{"formula": "ferroelectric orthorhombic hafnia", "case": "substitutional Ru on the Hf site", "xc": "DD-RSH-CAM", "remark": "less sure for a partly filled d or f shell; the carriers may be the host's own; a charge may not be stable", "transition level above valence band (+3/+1) [eV]": 0.85, "transition level below conduction band (+3/+1) [eV]": 6.25}
{"formula": "low-density non-crystalline InGaZnO4 (mass density 4.75 g/cm³)", "case": "Ga atom (bonded to 4 O at 1.83 to 1.90 Å), defect-free quenched configuration #8", "xc": "r2SCAN with semicore states", "remark": "such values missed their lab check; a learned potential made the glass", "quadrupole coupling C_Q of ⁷¹Ga [MHz]": 19.9}
{"formula": "Pd2Si", "sg": "P-62m", "case": "N trapped at a vacancy of Pd, the lowest of the inequivalent Pd sites, N next to 2 Si, including the vacancy's formation, N taken from N2 gas, removed Pd referred to the pure element", "xc": "PBEsol on rescaled r2SCAN geometries", "remark": "not checked against measurements", "solution energy (without zero-point energy) [eV]": 3.20, "solution energy (with zero-point energy from r2SCAN) [eV]": 3.21}
{"formula": "diamond-cubic germanium", "sg": "Fd-3m", "case": "interstitial Ni diffusion, path: the lowest for long-range travel, charge 0", "xc": "DFT-HSE06", "remark": "an unconfirmed saddle; the same calculation in r2SCAN missed its lab check", "migration volume (positive if pressure raises the barrier) [Å³]": -2.4, "slope of the migration barrier with tensile biaxial strain in the (001) plane (minimum over orientations) [meV/%]": 11, "slope of the migration barrier with tensile biaxial strain in the (001) plane (maximum over orientations) [meV/%]": 21, "slope of the migration barrier with tensile strain under uniaxial stress along [110] (minimum over orientations) [meV/%]": 0, "slope of the migration barrier with tensile strain under uniaxial stress along [110] (maximum over orientations) [meV/%]": 20}
{"formula": "gas-phase dissociative ionization e⁻ + PMe2(OSiMe3) → PMe(OSiMe3) + CH3⁺ + 2 e⁻", "xc": "ωB97M-V//ωB97X-D3(BJ)", "remark": "not checked against measurements", "thermochemical threshold energy at 0 K [eV]": 12.84}
{"formula": "amorphous 3:1:2 indium-gallium-zinc oxide", "case": "O atom (bonded to 1 In, 1 Ga and 2 Zn; 3.94 Å from the defect) at an O vacancy holding one H (charge -1; as H on metal; the missing O was bonded to 4 In; nearest metals In at 1.9 Å, In at 2.0 Å, In at 2.3 Å, In at 2.3 Å and Ga at 3.5 Å)", "xc": "DFT-r2SCAN", "remark": "not checked against measurements; a learned potential made the glass; metals trap two of the electrons, and in HSE06 such forms are almost never as stable as charge +1; without the cell's charged background, about 0.2 eV higher per unit of positive charge; with the core hole its sign may differ", "initial-state O 1s binding-energy shift (relative to its element's mean in the defect-free film) [eV]": -0.11, "initial-state O 1s binding-energy shift (relative to the same atom without the defect) [eV]": 0.06}
{"formula": "ligand-exchange equilibrium [MoO2(OH)2(H2O)] + C2H2O4 ⇌ [MoO2(C2O4)(H2O)2] + H2O in water", "case": "ligand, in any protonation state: oxalate", "xc": "PBE0-D3(BJ)/SMD//B3LYP-D4 with 12 explicit outer waters", "remark": "not checked against measurements, and ωB97M-V/SMD's mean absolute error on binding constants is 1.8 log units", "log10 of the equilibrium constant at 25 °C": 4.8}
{"formula": "a shorted capacitor of wurtzite Al0.67Sc0.33N (0001) between Ti-ended TiN(111) electrodes", "case": "8 cation planes thick, ordered alloy with zigzag chains of the rarer cation, at -2% biaxial strain, rock-salt TiN strained to fit the film, abrupt single-domain model, at the interface that the polarization points away from", "xc": "r2SCAN+rVV10", "remark": "not checked against measurements; the electrode is strained by up to 7.5%", "distance from the film's outermost cations to the electrode's first plane [Å]": 2.50, "buckling of the electrode's first plane [Å]": 0.07, "Bader charge of the nearer half of the electrode [e/nm²]": 6.36, "mean Bader charge of the film's outermost N [e]": -2.18, "greatest height of the film's N beyond its outermost cations [Å]": 0.88}
{"formula": "CF2CCHCCF(a) → CCCHCCF2(a) + F(a) on the Al-terminated (001) face of θ-CuAl2", "xc": "harmonic transition-state theory on optB88-vdW//rev-vdW-DF2", "remark": "the same calculation in rev-vdW-DF2 missed its lab check on barriers; the saddle has no imaginary mode on a rigid slab; the saddle is mainly another motion than the bond's breaking", "log10 of the forward rate constant in s⁻¹ (200 °C)": 11.4, "log10 of the forward rate constant in s⁻¹ (300 °C)": 11.6, "log10 of the forward rate constant in s⁻¹ (400 °C)": 11.7, "log10 of the backward rate constant in s⁻¹ (300 °C, per site at unit coverages)": -6.3, "log10 of the reaction probability per collision from the gas (300 °C)": 0.0}
{"formula": "Cu/Al(111) (single adatom, B step, triangular microfacet)", "xc": "r2SCAN+rVV10", "distance to the nearest Al atom (at the step's foot) [Å]": 2.36, "magnitude of its Hirshfeld spin moment (at the step's foot) [μB]": 0.00}
{"formula": "4H-SiC", "sg": "P63mc", "case": "Mg on Si's site next to Si on C's site, 4H polytype, charge 0, C3v symmetry", "xc": "HSE06 at r2SCAN's lattice", "mean distance from Mg to 3 C neighbours (for the defect's Mg) [Å]": 2.018}
{"formula": "bilayer of α-In2Se3 (fourfold side down) in AbBcA AbBcA stacking", "case": "sites labeled bottom to top, uppercase for anions and lowercase for cations", "xc": "rev-vdW-DF2", "remark": "not checked against measurements; rough, as the gap is nearly or fully closed; a layer's own planes slip at some shifts, so it may keep its form only by symmetry", "electrostatic potential step (vacuum above minus below) [mV]": -1844.4}
{"formula": "aluminum nitride (AlN)", "sg": "P63mc", "case": "WZ, [2-1-10] compression, other σ_ij = 0", "xc": "DFT-r2SCAN", "remark": "not checked against measurements; in r2SCAN an instability sets in before the peak", "ideal compressive strength (first peak of the true stress) [GPa]": 262.6, "engineering compressive strain at the peak stress [%]": 29, "ratio of the ideal strength to the Young's modulus": 0.749}
{"formula": "Pca2₁ ZrO2 with 3.12% Sr on cation sites, compensated by vacancies on 1.56% of O sites", "case": "ε = -1% (biaxial), (111) film, Zr31SrO63 SQS supercell, uniform P reversal, oxygen moving across the cation planes via a Pbcm structure", "xc": "DFT (LDA)", "remark": "the same calculation in r2SCAN+rVV10 missed its lab check; real films switch at far lower fields", "intrinsic coercive field from the path's steepest slope (forward) [MV/cm]": 16.5, "intrinsic coercive field from the path's steepest slope (backward) [MV/cm]": 15.5}
{"formula": "an isolated pair of neutral Cr and Tl atoms", "case": "lowest electronic state found, relative to the separate atoms", "xc": "scalar-relativistic CCSD(T)", "remark": "not checked against measurements; lacks spin-orbit coupling, which matters here; less sure, as one determinant describes the pair poorly", "interaction energy (1.5 Å apart) [eV]": 25.20}
{"formula": "Gd-doped tetragonal (P42/nmc) Hf0.5Zr0.5O2 with Gd on 12.5% of cation sites and compensating vacancies on 3.12% of O sites", "case": "ε_xx = ε_yy = -2% referred to the polar phase's (111) plane, this phase's own lowest-energy orientation, one SQS realization, Hf14Zr14Gd4O62", "xc": "r2SCAN+rVV10", "remark": "not checked against measurements; the tetragonal cell is distorted, and is tetragonal only on average; nearer to cubic than to tetragonal", "mean optical permittivity": 4.83}
{"formula": "Ru6 adsorbed on CH3-terminated α-cristobalite SiO2(101) (4.9 Si-CH3/nm²)", "case": "lowest total energy among the structures sampled, no cluster-surface reaction", "xc": "r2SCAN+rVV10", "remark": "this method missed its lab check; rests on an intact structure that is metastable against reacting with the surface", "binding energy per atom against isolated adatoms (positive if bound) [eV]": 2.69, "energy to detach one atom as an isolated adatom [eV]": 3.84, "energy to split into adsorbed clusters of 4 and 2 atoms [eV]": 5.49, "energy to split into adsorbed clusters of 3 and 3 atoms [eV]": 5.38}
{"formula": "SiH2Br(ads) → SiH2(ads) + Br(ads) on the Mo(321) surface", "xc": "optB88-vdW//rev-vdW-DF2", "remark": "the same calculation in rev-vdW-DF2 missed its lab check", "activation barrier from the adsorbed reactant [eV]": 0.14}
{"formula": "intermediate in the aqueous cleavage of the Ti-N bond of Ti(NH2)3-NHTi(NH2)3 (a cluster model of a nitrogen-rich nitride of Ti) by F⁻", "case": "3 further explicit waters, etchant at 1 mol/L, a path on which the metal first binds the new group; at this point: with the bond whole and a new group other than water on the metal", "xc": "ωB97M-V/SMD//B3LYP-D4", "Ti-N Wiberg bond order (bond to the leaving group)": 0.45, "intrinsic atomic orbital charge on the central Ti [e]": 1.33, "intrinsic atomic orbital charge on the leaving N [e]": -0.96}
{"formula": "the reaction Ti(N(CH3)2)Cl* → TiCl* + N(CH3)2* on Al-terminated Al3Ti(110)", "xc": "harmonic transition-state theory on rev-vdW-DF2", "remark": "this method missed its lab check on barriers; the program warned about an electronic state", "log10 of the forward rate constant in s⁻¹ (200 °C)": 2.6, "log10 of the forward rate constant in s⁻¹ (300 °C)": 4.3, "log10 of the forward rate constant in s⁻¹ (400 °C)": 5.4, "log10 of the backward rate constant in s⁻¹ (300 °C, per site at unit coverages)": 8.5}
{"formula": "CoSi2(111) (bare, Si-Co-Si termination)", "case": "N atom (bonded to N) of intact adsorbed N2, coverage = 0.91/nm2", "xc": "RPBE ΔSCF on r2SCAN+rVV10 geometries", "remark": "not checked against measurements", "core-level N 1s binding-energy shift (relative to N bonded to N in gaseous N2, after adding the adsorbate-free surface's work function) [eV]": -5.95}
{"formula": "gaseous HfCpH", "case": "name: (cyclopentadienyl)hydridohafnium", "xc": "B2GP-PLYP-D3(BJ)//ωB97X-D3(BJ)", "remark": "not checked against measurements; a ground state's spin is unsure; a structure keeps a stray imaginary mode; spin-contaminated", "vertical electron affinity [eV]": 0.26, "adiabatic electron affinity [eV]": 0.31}
{"formula": "gaseous GeCl3(dmp)", "case": "name: trichloro(3-dimethylaminopropyl)germane", "xc": "PBE0-D3(BJ)//ωB97X-D3(BJ)", "remark": "not checked against measurements", "vertical ionization energy [eV]": 8.74, "adiabatic ionization energy [eV]": 7.65, "adiabatic electron affinity [eV]": 1.29, "anion vertical detachment energy [eV]": 2.82}
{"formula": "reaction [Pd(NH2OH)(H2O)3]²⁺ ⇌ [Pd(NH2OH)(OH)(H2O)2]⁺ + H⁺ in aqueous solution", "case": "ligand, in any protonation state: hydroxylamine", "xc": "PBE0-D3(BJ)/SMD//B3LYP-D4 with 12 explicit outer waters", "remark": "the same calculation in ωB97M-V/SMD missed its lab check; the method's mean absolute error on like measurements is 2.2 log units; a structure keeps a stray imaginary mode", "pKa at 25 °C": 2.2}